Calculated properties

| Formula | System | Method | Remark | Formation energy at the most stable site (charge +2) [eV] | Formation energy at the most stable site (charge 0) [eV] |
|---|---|---|---|---|---|
| missing oxygen atom in a low-density amorphous InGaZnO$_4$ network of 4.75 g/cm³ | 168-atom sample no. 1, Fermi level at the conduction band minimum, against ½O2 | DD-PBE0 | a learned potential made the glass; not checked against measurements | 4.27 | 2.48 |